{"formula": "amorphous SiO2 with 4.1 OH per nm²", "case": "band of the bend of OH bonded to Si (mixed with the Si-O stretch of OH bonded to Si; motion of the slab's own bonds; the lower in wavenumber of 2 such; one mode per cell) at the reacting site before the step O-H* + SiH2I2 → O-SiH2I* + HI, 1.5 nm² cell", "xc": "DFT (PBEsol)", "remark": "such values missed their lab check in r2SCAN+rVV10; one small patch, and a learned potential made the glass; less sure, as it couples to atoms that were held", "ω_harm [cm⁻¹]": 812}
{"formula": "fully passivated Si(100)-2×1 with one OH on each dimer atom along one side of the row and one H on each along the other", "case": "band of the antisymmetric Mo-O stretch of O bonded to Mo (one mode per cell) at the reacting site after the step O-H* + MoO2Cl2 → O-MoO2Cl* + HCl, A_cell = 1.2 nm²", "xc": "rev-vdW-DF2", "remark": "the product may have lower forms", "ω_harm [cm⁻¹]": 949}